r2SCAN run on zinc-blende CdTe, Hg substituting for Cd, charge 0, atom: Te with 3 Cd at 2.84 Å and 1 Hg at 2.85 Å, 2.8 Å from the defect finished: Bader charge of Te (ground state) = -0.49 e, change in the Bader charge of Te (from the perfect crystal) = 0.11 e